{"formula": "a-In–Ga–Zn–O with cation ratio In:Ga:Zn = 1:1:4", "case": "O atom (bonded to 4 Zn; 3.55 Å from the defect) at an O vacancy holding one H (charge -1; as H on metal; the missing O was bonded to 1 Ga and 2 Zn; nearest metals Zn at 1.6 Å, Zn at 1.7 Å, Zn at 2.1 Å, Zn at 2.2 Å and Zn at 3.3 Å)", "xc": "r²SCAN", "remark": "such values missed their lab check; a learned potential made the glass; it may ionize in a larger cell; metals trap two of the electrons, and in HSE06 such forms are almost never as stable as charge +1; includes a lasting rearrangement of the glass", "C_Q(¹⁷O) [MHz]": 2.58, "quadrupolar asymmetry": 0.89}
{"formula": "amorphous Ga-Zn oxide (Ga:Zn = 1:1)", "case": "O atom (of a hydroxyl; neighbours Ga at 1.83 Å (which has 4 O), Zn at 2.03 Å (4 O); H at 0.997 Å; 1.0 Å from the defect) at interstitial H (charge -1; as a hydroxyl; nearest metals Zn at 2.3 Å, Ga at 2.3 Å, Ga at 2.5 Å, Ga at 3.2 Å and Zn at 3.3 Å)", "xc": "HSE06 on r2SCAN geometries", "remark": "such values missed their lab check; a learned potential made the glass; it may ionize in a larger cell; metals trap two of the electrons, and in HSE06 such forms are almost never as stable as charge +1; includes a lasting rearrangement of the glass", "C_Q(¹⁷O) [MHz]": 6.96, "quadrupolar asymmetry": 0.38}
{"formula": "a-In–Ga–Zn–O with cation ratio In:Ga:Zn = 2:1:1", "case": "O atom (bonded to 3 In and 1 Zn at 2.10 to 2.15 Å), pristine, quenched model 7", "xc": "r2SCAN with semicore states", "remark": "such values missed their lab check; a learned potential made the glass; the sign means little, as η is near 1", "C_Q(¹⁷O) [MHz]": 2.60}
{"formula": "a-In–Ga–Zn–O with cation ratio In:Ga:Zn = 4:1:1", "case": "O atom (bonded to 3 In; to 3 In and 1 Ga without the defect; 2.71 Å from the defect) at an O vacancy (charge 0; the missing O was bonded to 2 In and 2 Ga; nearest metals Ga at 1.5 Å, Ga at 1.7 Å, In at 2.3 Å, In at 2.4 Å and Ga at 3.4 Å)", "xc": "LAK on r2SCAN geometries", "remark": "such values missed their lab check; a learned potential made the glass; the structure isn't a minimum in HSE06", "C_Q(¹⁷O) [MHz]": 3.93}
{"formula": "am-InGaZnO4", "case": "O atom (bonded to 1 In and 2 Zn; 3.16 Å from the defect) at an O vacancy holding one H (charge -1; as H on metal; the missing O was bonded to 1 In and 3 Zn; nearest metals Zn at 1.7 Å, Zn at 1.9 Å, Zn at 2.6 Å, In at 3.1 Å and Ga at 3.3 Å)", "xc": "LAK on r2SCAN geometries", "remark": "such values missed their lab check; a learned potential made the glass; metals trap two of the electrons, and in HSE06 such forms are almost never as stable as charge +1", "C_Q(¹⁷O) [MHz]": 4.66}
{"formula": "a-In–Ga–Zn–O with cation ratio In:Ga:Zn = 10:1:1", "case": "O atom (bonded to 3 In and 1 Ga; 2.92 Å from the defect) at an O vacancy holding one H (charge -1; as H on metal; the missing O was bonded to 4 In; nearest metals In at 1.7 Å, In at 1.9 Å, In at 2.2 Å, In at 3.1 Å and In at 3.7 Å)", "xc": "r²SCAN", "remark": "such values missed their lab check; a learned potential made the glass; it may ionize in a larger cell; metals trap two of the electrons, and in HSE06 such forms are almost never as stable as charge +1", "C_Q(¹⁷O) [MHz]": 2.82, "quadrupolar asymmetry": 0.17}
{"formula": "a-In–Ga–Zn–O with cation ratio In:Ga:Zn = 2:2:1", "case": "O atom (bonded to 3 In and 1 Ga; 3.89 Å from the defect) at interstitial H (charge -1; as a hydroxyl; nearest metals Ga at 2.7 Å, In at 2.7 Å, In at 2.8 Å, In at 2.9 Å and In at 3.1 Å)", "xc": "r²SCAN", "remark": "such values missed their lab check; a learned potential made the glass; metals trap two of the electrons, and in HSE06 such forms are almost never as stable as charge +1", "C_Q(¹⁷O) [MHz]": -2.72, "quadrupolar asymmetry": 0.57}
{"formula": "a-In–Ga–Zn–O with cation ratio In:Ga:Zn = 1:1:2", "case": "O atom (bonded to 2 In and 2 Zn at 2.03 to 2.12 Å), pristine, quenched model 6", "xc": "HSE06 on r2SCAN geometries", "remark": "such values missed their lab check; a learned potential made the glass", "C_Q(¹⁷O) [MHz]": -3.50}
{"formula": "a-GaZnO (Ga:Zn = 2:1)", "case": "O atom (bonded to 2 Ga; 2.91 Å from the defect) at an O vacancy holding one H (charge -1; as H on metal; the missing O was bonded to 3 Ga; nearest metals Ga at 1.8 Å, Ga at 2.4 Å, Ga at 2.5 Å, Ga at 2.6 Å and Zn at 3.0 Å)", "xc": "HSE06 on r2SCAN geometries", "remark": "such values missed their lab check; a learned potential made the glass; metals trap two of the electrons, and in HSE06 such forms are almost never as stable as charge +1", "C_Q(¹⁷O) [MHz]": -5.37}
{"formula": "a-InGaO (In:Ga = 1:2)", "case": "O atom (bonded to 1 In and 2 Ga; 3.26 Å from the defect) at interstitial H (charge +1; as a hydroxyl; nearest metals Ga at 2.5 Å, Ga at 2.6 Å, In at 2.7 Å, Ga at 2.7 Å and In at 2.9 Å)", "xc": "LAK on r2SCAN geometries", "remark": "such values missed their lab check; a learned potential made the glass; includes a lasting rearrangement of the glass", "C_Q(¹⁷O) [MHz]": 2.89}
{"formula": "amorphous Ga2O3", "case": "O atom (bonded to 3 Ga at 1.81 to 1.88 Å), defect-free, quenched sample 3", "xc": "r2SCAN with semicore states", "remark": "such values missed their lab check; a learned potential made the glass", "C_Q(¹⁷O) [MHz]": 5.29}
{"formula": "a-In–Ga–Zn–O with cation ratio In:Ga:Zn = 2:1:2", "case": "O atom (bonded to 1 In, 1 Ga and 2 Zn; 2.73 Å from the defect) at an O vacancy holding one H (charge -1; as H on metal; the missing O was bonded to 2 In, 1 Ga and 1 Zn; nearest metals Zn at 1.9 Å, In at 2.0 Å, In at 2.5 Å, Ga at 2.6 Å and Zn at 3.2 Å)", "xc": "LAK on r2SCAN geometries", "remark": "such values missed their lab check; a learned potential made the glass; metals trap two of the electrons, and in HSE06 such forms are almost never as stable as charge +1", "C_Q(¹⁷O) [MHz]": -1.50}
{"formula": "amorphous Ga-Zn oxide (Ga:Zn = 1:5)", "case": "O atom (bonded to 3 Zn; to 4 Zn without the defect; 1.71 Å from the defect) at interstitial H (charge +1; as a hydroxyl; nearest metals Zn at 2.4 Å, Zn at 2.4 Å, Zn at 2.6 Å, Zn at 2.8 Å and Zn at 2.8 Å)", "xc": "r²SCAN", "remark": "such values missed their lab check; a learned potential made the glass; includes a lasting rearrangement of the glass", "C_Q(¹⁷O) [MHz]": 4.11, "quadrupolar asymmetry": 0.58}
{"formula": "a-InZnO (In:Zn = 1:5)", "case": "O atom (bonded to 1 In and 3 Zn; 3.01 Å from the defect) at an O vacancy holding one H (charge +1; as H on metal; the missing O was bonded to 4 Zn; nearest metals Zn at 2.0 Å, Zn at 2.1 Å, Zn at 2.2 Å, Zn at 2.6 Å and Zn at 3.6 Å)", "xc": "LAK on r2SCAN geometries", "remark": "such values missed their lab check; a learned potential made the glass; includes a lasting rearrangement of the glass", "C_Q(¹⁷O) [MHz]": -1.51}
{"formula": "am-In2O3", "case": "O atom (bonded to 3 In at 2.09 to 2.15 Å) (the lower in coupling of 2 such), pristine, quenched model 2", "xc": "LAK on r2SCAN geometries", "remark": "such values missed their lab check; a learned potential made the glass", "C_Q(¹⁷O) [MHz]": 3.51}
{"formula": "amorphous In-Ga-Zn oxide (In:Ga:Zn = 1:3:2)", "case": "O atom (bonded to 1 Ga and 3 Zn at 1.89 to 2.07 Å), defect-free, quenched sample 4", "xc": "r²SCAN", "remark": "such values missed their lab check; a learned potential made the glass", "C_Q(¹⁷O) [MHz]": -2.03, "quadrupolar asymmetry": 0.69}
{"formula": "a-In–Ga–Zn–O with cation ratio In:Ga:Zn = 4:2:3", "case": "O atom (bonded to 1 In and 2 Ga at 1.82 to 2.39 Å), pristine, quenched model 4", "xc": "LAK on r2SCAN geometries", "remark": "such values missed their lab check; a learned potential made the glass", "C_Q(¹⁷O) [MHz]": -4.43}
{"formula": "amorphous In-Zn oxide (In:Zn = 1:3)", "case": "O atom (bonded to 2 In and 2 Zn; 3.88 Å from the defect) at interstitial H (charge +1; as a hydroxyl; nearest metals Zn at 2.3 Å, Zn at 2.4 Å, Zn at 2.5 Å, Zn at 2.6 Å and Zn at 2.7 Å)", "xc": "r²SCAN", "remark": "such values missed their lab check; a learned potential made the glass; the sign means little, as η is near 1", "C_Q(¹⁷O) [MHz]": 2.40, "quadrupolar asymmetry": 0.96}
{"formula": "a-InGaO (In:Ga = 1:5)", "case": "O atom (bonded to 2 In and 2 Ga; to 1 In and 2 Ga without the defect; 3.98 Å from the defect) at an O vacancy holding two H (charge +2; as one H on metal and a hydroxyl; the missing O was bonded to 3 Ga; nearest metals Ga at 2.0 Å, Ga at 2.2 Å, Ga at 2.6 Å, Ga at 3.2 Å and Ga at 3.4 Å)", "xc": "LAK on r2SCAN geometries", "remark": "such values missed their lab check; a learned potential made the glass; the sign means little, as η is near 1", "C_Q(¹⁷O) [MHz]": -1.93}
{"formula": "amorphous In-Ga-Zn oxide (In:Ga:Zn = 1:3:6)", "case": "O atom (bonded to 2 In, 1 Ga and 1 Zn at 1.87 to 2.27 Å), defect-free, quenched sample 1", "xc": "LAK on r2SCAN geometries", "remark": "such values missed their lab check; a learned potential made the glass", "C_Q(¹⁷O) [MHz]": 4.98}
{"formula": "a-In–Ga–Zn–O with cation ratio In:Ga:Zn = 5:1:3", "case": "O atom (bonded to 1 In, 1 Ga and 2 Zn; 3.91 Å from the defect) at interstitial H (charge +1; as a hydroxyl; nearest metals Zn at 2.2 Å, Ga at 2.4 Å, In at 2.5 Å, In at 2.8 Å and In at 2.9 Å)", "xc": "LAK on r2SCAN geometries", "remark": "such values missed their lab check; a learned potential made the glass", "C_Q(¹⁷O) [MHz]": 4.21}
{"formula": "a-In–Ga–Zn–O with cation ratio In:Ga:Zn = 3:1:2", "case": "O atom (bonded to 1 In and 3 Zn; 3.29 Å from the defect) at interstitial H (charge -1; as H on metal; nearest metals Ga at 1.6 Å, Zn at 2.1 Å, In at 3.1 Å, Zn at 3.2 Å and In at 3.3 Å)", "xc": "LAK on r2SCAN geometries", "remark": "such values missed their lab check; a learned potential made the glass; usually not the lowest form at this charge; includes a lasting rearrangement of the glass", "C_Q(¹⁷O) [MHz]": -1.25}
{"formula": "a-GaZnO (Ga:Zn = 5:1)", "case": "O atom (bonded to 3 Ga; 2.17 Å from the defect) at an O vacancy holding one H (charge -1; as H on metal; the missing O was bonded to 3 Ga; nearest metals Ga at 1.5 Å, Ga at 1.7 Å, Ga at 2.1 Å, Ga at 3.2 Å and Ga at 3.4 Å)", "xc": "HSE06 on r2SCAN geometries", "remark": "such values missed their lab check; a learned potential made the glass; metals trap two of the electrons, and in HSE06 such forms are almost never as stable as charge +1", "C_Q(¹⁷O) [MHz]": 3.76}
{"formula": "a-In–Ga–Zn–O with cation ratio In:Ga:Zn = 1:2:1", "case": "O atom (bonded to 1 In and 2 Ga; 3.25 Å from the defect) at interstitial H (charge +1; as a hydroxyl; nearest metals Ga at 2.4 Å, In at 2.6 Å, In at 2.7 Å, In at 2.9 Å and In at 3.0 Å)", "xc": "HSE06 on r2SCAN geometries", "remark": "such values missed their lab check; a learned potential made the glass", "C_Q(¹⁷O) [MHz]": 4.79}
{"formula": "a-InZnO (In:Zn = 2:1)", "case": "O atom (bonded to 2 In and 2 Zn; to 2 In and 1 Zn without the defect; 2.65 Å from the defect) at interstitial H (charge -1; as H on metal; nearest metals In at 1.8 Å, In at 2.1 Å, In at 2.7 Å, Zn at 3.1 Å and Zn at 3.4 Å)", "xc": "r²SCAN", "remark": "such values missed their lab check; a learned potential made the glass; usually not the lowest form at this charge; the sign means little, as η is near 1", "C_Q(¹⁷O) [MHz]": -2.57, "quadrupolar asymmetry": 0.90}
{"formula": "a-In–Ga–Zn–O with cation ratio In:Ga:Zn = 2:3:1", "case": "O atom (bonded to 1 In, 1 Ga and 1 Zn; 3.39 Å from the defect) at interstitial H (charge -1; as a hydroxyl; nearest metals Ga at 2.5 Å, Ga at 2.7 Å, In at 2.8 Å, In at 3.0 Å and Ga at 3.2 Å)", "xc": "LAK on r2SCAN geometries", "remark": "such values missed their lab check; a learned potential made the glass; it may ionize in a larger cell; metals trap two of the electrons, and in HSE06 such forms are almost never as stable as charge +1", "C_Q(¹⁷O) [MHz]": 3.13}